{"compound": "α-cristobalite SiO2(101) with 4.9 single silanols per nm²", "system": "reaction O-Co(MeCp)* + H2O → O-Co(OH)* + MeCpH (co-reactant's ligand exchange; following O-H* + Co(MeCp)2 → O-Co(MeCp)* + MeCpH; the grafted Co is bonded to one O and one OH of the surface), 1.63 nm² cell", "method": "ωB97M-V//r2SCAN+rVV10", "remark": "r2SCAN+rVV10 missed its lab check on barriers; a higher saddle may lie on the way; a spin crossing wasn't calculated; the reference surface relaxed to a lower form", "forward reaction barrier from the adsorbed state [eV]": 1.08, "TS energy vs. separated reactants [eV]": 0.58, "ΔE‡_rev (adsorbed products) [eV]": 0.98, "effective energy barrier including the desorption step (largest climb from any state to any later state) [eV]": 1.21}
{"compound": "bare In0.5Ga0.5As(110)", "system": "etch step *Ga + *AsH2 + HCl(g) → *Ga-Cl + AsH3(g) (HCl turning AsH2 into AsH3, with its Cl going to Ga; once the site has reacted with 2 HCl), 1.46 nm² cell", "method": "rev-vdW-DF2//r2SCAN+rVV10", "remark": "not checked against measurements; a barrierless path may exist; a lower path may exist; the alloy is an ordered stand-in", "ΔE‡ relative to the adsorbed reactants [eV]": 0.59, "ETS (relative to separated reactants) [eV]": 0.07, "ΔE‡_rev (adsorbed products → TS) [eV]": 0.28}
{"compound": "clean GaAs (111)A substrate with the (2×2) surface structure", "system": "reaction Al(CH3)3(g) → Al(CH3)2* + CH3* (dissociative adsorption; Al(CH3)2 goes to the As atom and CH3 to the Ga atom) at two bonded surface atoms (bare Ga and bare As), 1.66 nm² supercell", "method": "rev-vdW-DF2//r2SCAN+rVV10", "remark": "r2SCAN+rVV10 missed its lab check on barriers", "forward reaction barrier from the adsorbed state [eV]": 0.16, "TS energy vs. separated reactants [eV]": -0.45, "activation energy of the reverse reaction [eV]": 0.52, "energetic span δE, max(Ej − Ei) with state j after state i [eV]": 0.16}
{"compound": "hydroxylated ZnO (wurtzite) (0001), 5.6 bridging OH/nm^2", "system": "reaction O-InEt2* + H2O → O-InEt(OH)* + C2H6 (co-reactant's ligand exchange; following O-H* + InEt3 → O-InEt2* + C2H6; the grafted In is bonded to one O and one OH of the surface), 1.08 nm² supercell", "method": "rev-vdW-DF2//r2SCAN+rVV10", "remark": "r2SCAN+rVV10 missed its lab check on barriers; a higher saddle may lie on the way; the barrier may be largely the molecule's release from another site; the polar slab has an unscreened field; the saddle covers only a later part of the step", "forward reaction barrier from the adsorbed state [eV]": 1.49, "TS energy vs. separated reactants [eV]": 0.18}
{"compound": "amorphous GeO2", "system": "reaction Ge-O + CH3OH → Ge-OCH3 + H-O of one molecule with one Ge-O bond, mean over 3 typical bonds", "method": "r2SCAN on r2SCAN+rVV10 geometries", "remark": "barely checked against measurements; a learned potential made the glass; probably about 0.2 eV too low, to judge by coupled cluster on molecules; at some sites the attacked bond doesn't fully break; at some sites a higher saddle may lie on the way; at some sites it includes the molecule's move from another atom, where it may react more easily", "reaction barrier measured from the molecule's most stable state beside the bond [eV]": 1.28}
{"compound": "β-Si3N4(0001) slab capped with 6.0 NH2/nm² and 6.0 NH/nm²", "system": "etch step (*N)2(*NH)SiH + HCl(g) → (*N)2(*NH)SiCl + H2(g) (HCl replacing H), cell area 1.50 nm²", "method": "r2SCAN+rVV10", "remark": "this method missed its lab check on barriers; a higher saddle may lie on the way; a proton is already shared or passed in the adsorbed state", "ΔE‡ relative to the adsorbed reactants [eV]": 1.93}
{"compound": "clean (111) surface of Pt", "system": "reaction AlMe2* → AlMe* + Me* (further dissociation; following AlMe3 → AlMe2* + Me*; the grafted Al is bonded to three Pt of the surface), 1.07 nm² supercell", "method": "RPBE//r2SCAN+rVV10", "remark": "not checked against measurements; a ligand had already left the adsorbed group, unlike in the equation; its electronic state is in doubt; the starting fragment isn't quite the equation's; the starting surface has a lower form", "Ea from the start of the path [eV]": 1.87, "activation energy of the reverse reaction [eV]": 0.54}
{"compound": "β-ZrF4(100) slab", "system": "ligand transfer F* + Al(CH3)2(OCH3) → OCH3* + AlF(CH3)2, which hands OCH3 to a top Zr atom (originally bonded to 6 F), 1.54 nm² supercell", "method": "HSE06-D3(BJ)//r2SCAN+rVV10", "remark": "r2SCAN+rVV10 missed its lab check on barriers; a higher saddle may lie on the way; a lower path may exist", "intrinsic barrier from the adsorbed state [eV]": 0.43, "ETS relative to the separated reactants [eV]": -1.93, "barrier for the reverse step, starting from the adsorbed products [eV]": 0.51}
{"compound": "clean Si(001)-2×1 with rebonded SB steps", "system": "reaction Ge2H6(g) → Ge2H5* + H* (dissociative adsorption) at the two atoms of the upper terrace's last dimer (bare Si and bare Si), 4.73 nm² cell", "method": "r2SCAN+rVV10", "remark": "this method missed its lab check on barriers; the steps were kept buckled, though a level form with spins is lower in some methods", "forward reaction barrier from the adsorbed state [eV]": 0.47, "TS energy vs. separated reactants [eV]": -0.27, "activation energy of the reverse reaction [eV]": 2.17, "energetic span δE, max(Ej − Ei) with state j after state i [eV]": 0.47}
{"compound": "hydroxylated m-ZrO2(-111) surface with 2.3 nm⁻² terminal OH, 2.3 nm⁻² bridging OH and 2.3 nm⁻² H2O", "system": "reaction O-H* + WF6 → O-WF5* + HF (first ligand exchange), cell area 1.33 nm²", "method": "RPBE//r2SCAN+rVV10", "remark": "r2SCAN+rVV10 missed its lab check on barriers; a higher saddle may lie on the way; the saddle covers only a later part of the step", "barrier height ΔE‡ referenced to the adsorbed reactant state [eV]": 0.03, "energy of the transition state with respect to the infinitely separated reactants [eV]": 0.76, "overall Ea (max. rise from any state to a later state, incl. desorption) [eV]": 0.76}
{"compound": "LaCl3(10-10)", "system": "ligand transfer Cl* + Hacac → acac* + HCl, which hands acac to a top La atom (originally bonded to 8 Cl), 1.96 nm² supercell", "method": "rev-vdW-DF2//r2SCAN+rVV10", "remark": "r2SCAN+rVV10 missed its lab check on barriers; a lower path may exist", "intrinsic barrier from the adsorbed state [eV]": 0.76, "ETS relative to the separated reactants [eV]": -0.42, "barrier for the reverse step, starting from the adsorbed products [eV]": 0.05, "overall activation barrier including product desorption (maximum energy increase from any state to a subsequent one) [eV]": 0.96}
{"compound": "HfSiO4 (amorphous)", "system": "reaction Si-O + NH3 → Si-NH2 + H-O of one molecule with one Si-O bond, 3-bond average, typical sites", "method": "r2SCAN+rVV10", "remark": "barely checked against measurements; a learned potential made the glass; probably about 0.2 eV too low, to judge by coupled cluster on molecules; the search is unsure in glasses with a metal; at some sites the attacked bond doesn't fully break; the search may have missed a lower form; includes the molecule's move from another atom, where it may react more easily; at some sites a higher saddle may lie on the way", "reaction barrier measured from the molecule's most stable state beside the bond [eV]": 2.41}
{"compound": "hydroxylated α-Al2O3(0001), with 15.3 bridging OH per nm²", "system": "reaction O-SiH2(NHtBu)* + H2O → O-SiH2(OH)* + tBuNH2 (co-reactant's ligand exchange; following O-H* + SiH2(NHtBu)2 → O-SiH2(NHtBu)* + tBuNH2; the grafted Si is bonded to one O of the surface), cell area 1.37 nm²", "method": "HSE06-D3(BJ)//r2SCAN+rVV10", "remark": "r2SCAN+rVV10 missed its lab check on barriers", "barrier height ΔE‡ referenced to the adsorbed reactant state [eV]": 1.06, "energy of the transition state with respect to the infinitely separated reactants [eV]": 0.45, "reverse activation barrier from an intermediate [eV]": 1.34}
{"compound": "bare InAs(110)", "system": "etch step (*As)2(*AsF)InF → the surface without it + InF(g) (InF leaving; once the site has reacted with 1 F2), 1.57 nm² cell", "method": "RPBE//r2SCAN+rVV10", "remark": "not checked against measurements; a higher saddle may lie on the way; a spin crossing wasn't calculated; it's only for a move to another site; its electronic state is in doubt; the saddle may be that of another motion", "forward activation energy [eV]": 1.47, "barrier for the reverse step, starting from the adsorbed products [eV]": 1.20}
{"compound": "hydroxylated monoclinic HfO2(-111) surface bearing 2.3 terminal OH and 2.3 bridging OH per nm²", "system": "reaction O-H* + O-SiH3* → (O)2SiH2* + H2 (later ligand exchange; following O-H* + SiH3(NiPr2) → O-SiH3* + HNiPr2; the grafted Si is bonded to two O of the surface), cell area 1.31 nm²", "method": "HSE06-D3(BJ)//r2SCAN+rVV10", "remark": "r2SCAN+rVV10 missed its lab check on barriers; a higher saddle may lie on the way; the saddle covers only a later part of the step", "reaction barrier [eV]": 0.39}
{"compound": "Ge(111), with one H on each top Ge atom", "system": "etch step Br2(g) → Br (on a further Ge) + Br (on a further Ge), with the surface's Ge-Ge and Ge-Ge parted, and Ge-H formed (the first reaction of Br2 near the Ge-Ge back bond of (*Ge)GeBr3), 1.25 nm² cell", "method": "rev-vdW-DF2//r2SCAN+rVV10", "remark": "r2SCAN+rVV10 missed its lab check on barriers; a lower path may exist; another bond may react more easily", "ΔE‡ relative to the adsorbed reactants [eV]": 0.60, "ETS (relative to separated reactants) [eV]": 0.12, "reverse barrier height [eV]": 0.59, "overall barrier height (largest energy of any state relative to any preceding state) [eV]": 0.60}
{"compound": "(0001) surface of AlN, hydrogen-terminated away from the reaction site", "system": "reaction In(CH3)3(g) + NH2* → NH(In(CH3)2)* + CH4(g) (exchange with a surface group; the two bonds swap partners) at a surface Al atom, three out of four top-layer atoms carry H, as does an Al next to the site, 1.00 nm² simulation cell", "method": "ωB97M-V//r2SCAN+rVV10", "remark": "not checked against measurements; a lower path may exist; other bonds change too; the surface rearranged as it relaxed", "Ea from the start of the path [eV]": 2.40, "TS energy vs. separated reactants [eV]": 0.40, "ΔE‡_rev (adsorbed products) [eV]": 2.74}
{"compound": "(OH + H)/Si0.5Ge0.5(100) (one Si–OH and one Ge–H per dimer, alternate sides of the row)", "system": "etch step (*GeH)(*Si)2Si(OH) + HF(g) → (*GeH)(*Si)2SiF + H2O(g) (HF replacing OH), initial coordination shell of Si: O at 1.66 Å, two Si at 2.35 and 2.36 Å, Ge at 2.47 Å, rupture of the 1.66 Å bond, supercell area 1.22 nm²", "method": "HSE06-D3(BJ)//r2SCAN+rVV10 with a ωB97M-V cluster correction", "remark": "r2SCAN+rVV10 missed its lab check on barriers; one random arrangement of the alloy", "ΔE‡ relative to the adsorbed reactants [eV]": 1.17, "ETS (relative to separated reactants) [eV]": 0.54, "ΔE‡_rev (adsorbed products → TS) [eV]": 1.36}
{"compound": "a-AlOF", "system": "ligand transfer F* + SiCl(CH3)3 → Cl* + SiF(CH3)3, which hands Cl to a top Al atom (originally bonded to 4 F and 2 O), 1.39 nm² supercell", "method": "ωB97M-V//r2SCAN+rVV10", "remark": "r2SCAN+rVV10 missed its lab check on barriers; one site of one small amorphous model; the starting site has a lower form", "intrinsic barrier from the adsorbed state [eV]": 1.04, "ETS relative to the separated reactants [eV]": 0.34, "barrier for the reverse step, starting from the adsorbed products [eV]": 1.73}
{"compound": "bare cubic TaN(100), distorted", "system": "etch step XeF2(g) → 2 F (each on 1 Ta) + Xe (near the surface, with no covalent bond to it) (XeF2 breaking its Xe-F bond), 1.54 nm² supercell", "method": "r2SCAN+rVV10", "remark": "not checked against measurements; no saddle was found; the ideal slab's distortion is peculiar to this cell", "ETS − EIS [eV]": 0.00}
{"compound": "HfF4(100)", "system": "ligand transfer F* + CH3COOH → CH3COO* + HF, which hands CH3COO to a top Hf atom (originally bonded to 6 F), 1.52 nm² supercell", "method": "ωB97M-V//r2SCAN+rVV10", "remark": "r2SCAN+rVV10 missed its lab check on barriers", "intrinsic barrier from the adsorbed state [eV]": 1.20, "ETS relative to the separated reactants [eV]": -0.72, "barrier for the reverse step, starting from the adsorbed products [eV]": 0.36}
{"compound": "5-coordinated surface site of ScF3 (100)", "system": "ligand transfer F* + BBr3 → Br* + BFBr2, which hands Br to a top Sc atom (originally bonded to 5 F), 1.62 nm² supercell", "method": "r2SCAN+rVV10", "remark": "this method missed its lab check on barriers; a higher saddle may lie on the way; a lower path may exist; the saddle covers only a later part of the step", "intrinsic barrier from the adsorbed state [eV]": 0.26, "ETS relative to the separated reactants [eV]": -1.23}
{"compound": "LiF(100)", "system": "ligand transfer F* + BFCl2 → Cl* + BF2Cl, which hands Cl to a top Li atom (originally bonded to 5 F), 1.18 nm² supercell", "method": "rev-vdW-DF2//r2SCAN+rVV10", "remark": "r2SCAN+rVV10 missed its lab check on barriers; a higher saddle may lie on the way; a lower path may exist; the saddle covers only a later part of the step", "intrinsic barrier from the adsorbed state [eV]": 0.52, "ETS relative to the separated reactants [eV]": -0.21}
{"compound": "pristine (001) facet of anatase TiO2", "system": "etch step CCl4(g) → CCl3 (near the surface, with no covalent bond to it) + Cl (on 1 Ti), with the surface's Ti-O and Ti-O parted, where the CCl3 is held as a cation (CCl4 breaking its C-Cl bond), 1.28 nm² supercell", "method": "rev-vdW-DF2//r2SCAN+rVV10", "remark": "not checked against measurements; the saddle may be that of another motion; the surface is metastable, as it has a lower form", "intrinsic barrier from the adsorbed state [eV]": 0.85, "ETS relative to the separated reactants [eV]": 0.37, "activation energy of the reverse reaction [eV]": 0.33, "highest overall barrier between any state and a later state on the energy profile [eV]": 0.85}
{"compound": "amorphous Si2N2O with 1.7 NH2, 3.4 OH and 3.4 NH per nm²", "system": "etch step (*O)2Si(OH)2 + H2O(g) → (*O)Si(OH)3 + *OH (H2O breaking the Si-O back bond, with a neighbouring group of the surface as the proton's relay; once the site has reacted with 1 H2O), at the Si that starts bonded to O at 1.60, O at 1.63, O at 1.63 and O at 1.63 Å, whose 1.63 Å bond breaks, 1.18 nm² cell", "method": "RPBE//r2SCAN+rVV10", "remark": "r2SCAN+rVV10 missed its lab check on barriers; its edge-sharing tetrahedra may be unusually reactive; one patch of a glass that a learned potential made; one site of one small amorphous model; the surface is metastable, as it has a lower form", "ΔE‡ relative to the adsorbed reactants [eV]": 1.24, "ETS (relative to separated reactants) [eV]": 0.81, "reverse activation energy from an intermediate [eV]": 1.21, "overall barrier height (largest energy of any state relative to any preceding state) [eV]": 1.24}
{"compound": "clean (110) surface of Ta", "system": "reaction BH3 → BH2* + H* (dissociative adsorption), 1.23 nm² supercell", "method": "RPBE//r2SCAN+rVV10", "remark": "r2SCAN+rVV10 missed its lab check on barriers", "forward reaction barrier from the adsorbed state [eV]": 0.07, "TS energy vs. separated reactants [eV]": -2.26, "activation energy of the reverse reaction [eV]": 0.51}
{"compound": "otherwise clean InN(11-20)", "system": "reaction NH3(g) + H* → NH2* + H2(g) (exchange with a surface group; the molecule's H atom bonds to the surface group's H atom, and the rest of the molecule stays on the surface) at a surface In atom, 1.40 nm² cell", "method": "r2SCAN+rVV10", "remark": "not checked against measurements; a higher saddle may lie on the way; a lower path may exist; the barrier may be largely the molecule's release from another site; the saddle covers only a later part of the step", "forward reaction barrier from the adsorbed state [eV]": 1.70, "TS energy vs. separated reactants [eV]": 0.03, "effective energy barrier including the desorption step (largest climb from any state to any later state) [eV]": 1.79}
{"compound": "fluorinated β-Ga2O3(010) with 11.6 F/nm²", "system": "ligand transfer F* + SiBr(CH3)3 → Br* + SiF(CH3)3, which hands Br to a top Ga atom (originally bonded to 3 F and 2 O), 1.37 nm² supercell", "method": "HSE06-D3(BJ)//r2SCAN+rVV10", "remark": "r2SCAN+rVV10 missed its lab check on barriers; the surface is metastable, as it has a lower form", "intrinsic barrier from the adsorbed state [eV]": 0.51, "ETS relative to the separated reactants [eV]": -0.54, "barrier for the reverse step, starting from the adsorbed products [eV]": 0.92}
{"compound": "a-InGaZnO4 at a surface coverage of 6.9 OH/nm²", "system": "reaction O-SnCl3* + H2O → O-SnCl2(OH)* + HCl (co-reactant's ligand exchange; following O-H* + SnCl4 → O-SnCl3* + HCl; the grafted Sn is bonded to one O and one OH of the surface), cell area 1.16 nm²", "method": "rev-vdW-DF2//r2SCAN+rVV10", "remark": "r2SCAN+rVV10 missed its lab check on barriers; a higher saddle may lie on the way; no saddle was found; one patch of a glass that a learned potential made; other bonds change too", "barrier height ΔE‡ referenced to the adsorbed reactant state [eV]": 1.26}
{"compound": "fluorinated (111) facet of bixbyite Y2O3 carrying 3.1 F per square nanometre", "system": "ligand transfer F* + AlCl(CH3)2 → CH3* + AlFCl(CH3), which hands CH3 to a top Y atom (originally bonded to 3 O and 3 F), 1.94 nm² supercell", "method": "HSE06-D3(BJ)//r2SCAN+rVV10", "remark": "r2SCAN+rVV10 missed its lab check on barriers; no saddle was found; the ligand ends on another atom; the reagent may bind far more strongly at the surface's O", "intrinsic barrier from the adsorbed state [eV]": 3.37}
{"compound": "clean (110) surface of Cu", "system": "reaction WCl5 → WCl4* + Cl* (dissociative adsorption), 1.08 nm² supercell", "method": "r2SCAN+rVV10", "remark": "this method missed its lab check on barriers", "forward reaction barrier from the adsorbed state [eV]": 0.17, "TS energy vs. separated reactants [eV]": -4.03, "activation energy of the reverse reaction [eV]": 0.03}
{"compound": "Si4O5N2 (amorphous)", "system": "reaction Si-O + HBr → Si-Br + H-O of one molecule with one Si-O bond, bond with the minimum transition-state energy among those sampled", "method": "PBE0-D3(BJ) on r2SCAN+rVV10 geometries", "remark": "barely checked against measurements; a learned potential made the glass; probably about 0.2 eV too low, to judge by coupled cluster on molecules", "reaction barrier measured from the molecule's most stable state beside the bond [eV]": 0.36}